Formula	System	Functional	Remark	Result
the reaction Ru(Me-amd)(CO)* → Ru(Me-amd)* + CO* on Al/Ru-terminated RuAl(110)	Me-amd: N,N'-dimethylacetamidinate	rev-vdW-DF2	-	Ru-C bond length in the transition state (breaking bond) 2.77 Å; magnitude of the imaginary vibrational wavenumber at the saddle point, slab kept rigid 84 1/cm; Q$_{ads}$^TS (Bader, net) -0.94 e; ZPE correction to E$_a$,fwd -0.05 eV
reaction Ru(C2H5)Cp(CO)2* + O* → Ru(C2H5)(CO)2* + cyclo[CH(O)CHCHCHCH]* on Ru(10-15) precovered with 5.9 O per nm²	simulation cell of 1.69 nm² in the surface plane	rev-vdW-DF2	the barrier may be far too high, as the path may not begin at the reactant's lowest pose; the layer rearranges into a higher form than its reference, and a lower one may exist; the search may have missed a lower arrangement of the layer; a lower path, on which other bonds change too, may exist; the barrier may be too low, as DFT didn't follow the whole path; a lower path may have been missed; DFT didn't follow the whole path	Ru-C bond length in the transition state (breaking bond) 2.17 Å; C-O bond length in the transition state (forming bond) 1.94 Å; magnitude of the imaginary vibrational wavenumber at the saddle point, slab kept rigid 437 1/cm; Q$_{ads}$^TS (Bader, net) -1.28 e; ZPE correction to E$_a$,fwd -0.04 eV